Task: estimate the PET-OMat-S (machine-learned potential) result for WCu5 in Amm2.
Answer: G_Hill 46.00 GPa, modulus of elasticity (Hill average) 125.9 GPa, ν_VRH 0.369, longitudinal wave speed cL in a polycrystal 4.500 km/s, transverse wave speed cT in a polycrystalline solid 2.051 km/s and Debye temperature from elastic constants 295.1 K

Task: estimate the DFT-r2SCAN result for Si5C in P2/m (-2.25% biaxial strain in the (001) plane).
Answer: V/N 15.9 Å³ per atom

Q: What does PET-OMat-S (machine-learned potential) give for Ti2Cu2GeSiSb2 in P-4m2?
A: The formation energy is -0.26 eV/atom.

Q: What does rSCAN give for CsKTeSe in P3m1?
A: The electron effective mass is 0.36 mₑ.

Task: estimate the DFT (LDA) result for MnFeAu4Ga2 in P4/mmm.
Answer: elastic stiffness coefficient c44 61.11 GPa, largest atomic spin magnetic moment 3.675 Bohr magnetons, magnetocrystalline anisotropy energy (positive for an easy axis) -0.059 meV atom⁻¹, magnetocrystalline anisotropy energy density (positive for an easy axis) -0.626 MJ/m³ and orbital magnetic moment of the most magnetic element -0.009 Bohr magnetons

Task: estimate the DFT-r2SCAN result for CsScMnCl6 in P312 (remark: doubtful).
Answer: harmonic average of the effective mass of holes over crystal directions 6.339 mₑ

Task: estimate the DFT-r2SCAN result for PdAgCuO4 in Imma (biaxially strained by -1% in the (001) plane).
Answer: DOS within ~0.4 eV of EF 0.425 states/eV per atom, total energy per atom referenced to zero strain 1.152 meV atom⁻¹ and half-trace of the in-plane stress tensor (compression negative) -1.400 GPa

Task: estimate the DFT-PBEsol result for ordered CoGe0.5Si0.5 in Pmma (at the lattice parameters of Pt2GeSi).
Answer: nearest-neighbor distance averaged over all atoms 2.491 Å and mean bond length between the Co site and its 6 nearest neighbours 2.555 Å

Q: What does DFT-r2SCAN give for CrRu2 in C2/m?
A: The formation energy is 0.16 eV/atom.

Q: What does PBEsol+SOC give for RbPrSe2 in R-3m?
A: The magnetic moment per atom is 0.49 μB per atom.

Task: estimate the PBEsol0 result for HgZnSeTe in P3m1.
Answer: V/N 28.0 Å³ per atom

Q: What does DFT-r2SCAN give for CrRu3 in Pm-3m (uniaxial [001] strain of +2.4%)?
A: The DOS within ~0.2 eV of EF is 1.030 states/eV per atom, the mean Fermi speed is 4.499 10⁵ m/s, the total energy per atom referenced to zero strain is 6.506 meV atom⁻¹ and the σ (uniaxial, tension positive) is 6.327 GPa.

Task: estimate the DD-RSH-CAM result for strontium aluminum tantalate in P4/mmm (ordered, space group P4/mmm, 33% unlike pairs).
Answer: theoretical band-gap energy 3.57 eV

Q: What does DFT-r2SCAN give for BaAgAuSiTe3Se in P1?
A: The V/N is 31.6 Å³ per atom.

Q: What does DFT-r2SCAN give for Cd7ZnSeTe7 in R3m (-1% biaxial strain in the (0001) plane)?
A: The total energy per atom referenced to zero strain is 1.804 meV atom⁻¹ and the half-trace of the in-plane stress tensor (compression negative) is -0.760 GPa.

Q: What does DFT-PBEsol give for Co6BSn2 in P-62m (at the lattice parameters of Co6BGe2)?
A: The magnetic moment per atom is 0.45 μB per atom.

Task: estimate the DFT-r2SCAN result for Pd5ZnBi in P4/mmm (biaxially strained by +2% in the (001) plane).
Answer: reflectivity at 589 nm 64.72 %, refractive index n (λ = 589 nm) 2.513, 589 nm extinction coefficient 4.019, refractive index n (λ = 193 nm) 1.214 and 193 nm extinction coefficient 1.587

Q: What does DFT (LDA) give for Cu2SiS3 in Imm2 (remark: doubtful: it includes the strain energy of another functional's geometry)?
A: The energy relative to the Cc ordering is 8.071 meV atom⁻¹.

Task: estimate the DFT (LDA) result for MnFe3C4 in Pmm2 (at the lattice parameters of MnFe3B4) (remark: doubtful: a control may not isolate what it is meant to, or may not be quite as described).
Answer: DOS within ~0.2 eV of EF 0.628 states/eV per atom, spin polarization around the Fermi energy -23.35 %, largest atomic spin magnetic moment 1.409 Bohr magnetons, magnetocrystalline anisotropy energy (positive for an easy axis) 0.024 meV atom⁻¹, magnetocrystalline anisotropy energy density (positive for an easy axis) 0.518 MJ/m³ and orbital magnetic moment of the most magnetic element -0.009 Bohr magnetons

Task: estimate the DFT-r2SCAN result for AgNiS2 in P6_3/mmc (biaxially strained by +0.75% in the (0001) plane).
Answer: theoretical band-gap energy 0.00 eV

Q: What does DFT-PBEsol give for RuCrSb2 in Pmc21 (spins up-down-up-down)?
A: The magnetic moment per atom is 0.00 μB per atom.

Q: What does MACE-MPA-0 (machine-learned potential) give for CrZn6Ga6 in C2/m?
A: The bulk modulus B is 62 GPa.

Task: estimate the B3LYP result for Rb2AgYF6 in Fm-3m (on the lattice of Rb2KYF6).
Answer: strong-absorption edge at α = 10 × 10⁴ cm⁻¹ 8.418 eV, reflectivity at 589 nm 3.093 %, refractive index n (λ = 589 nm) 1.427, 589 nm extinction coefficient 0.000, refractive index n (λ = 193 nm) 1.532 and 193 nm extinction coefficient 0.023

Q: What does DFT-HSE06 give for CoPtIr2Ge2Si6 in Pm?
A: The DOS within ~0.4 eV of EF is 0.224 states/eV per atom.

Task: estimate the DFT-PBEsol result for TiIrCuIn in F-43m (remark: without LO-TO splitting).
Answer: ω_max(Γ) 213 cm^-1

Task: estimate the MACE-MPA-0 (machine-learned potential) result for Ge2Sn2SeTe3 in C2/m.
Answer: formation energy -0.22 eV/atom

Task: estimate the MS0 result for CdCu2O3 in Pmmn (at the lattice parameters of SrCu2O3).
Answer: DOS within ~0.4 eV of EF 0.338 states/eV per atom

Q: What does DFT-HSE06 give for CsSrCO3F in P-6m2 (-2% biaxial strain in the (11-20) plane) (remark: doubtful)?
A: The harmonic average of the effective mass of holes over crystal directions is 2.151 mₑ.

Q: What does HSE12s give for Ag7In in Pmmm?
A: The theoretical band-gap energy is 0.00 eV.

Task: estimate the DFT-r2SCAN result for VCrFe4Pt18 in I4/mmm (remark: not the ground state).
Answer: magnetic moment per atom 1.00 μB per atom

Q: What does SCAN0 give for CsHgN3O6 in R3?
A: The theoretical band-gap energy is 3.55 eV.

Task: estimate the r²SCAN+rVV10 result for germanium carbide in P6_3/mmc (uniaxial [0001] strain of -2.4%).
Answer: unit-cell parameter a 3.215 Å, density 4.465 g/cm3, nearest-neighbor distance averaged over all atoms 1.856 Å, shortest C–X distance (X in the first shell) 1.856 Å, first-shell C bond distance (max.) 1.856 Å and mean transverse strain ε_trans 0.006 %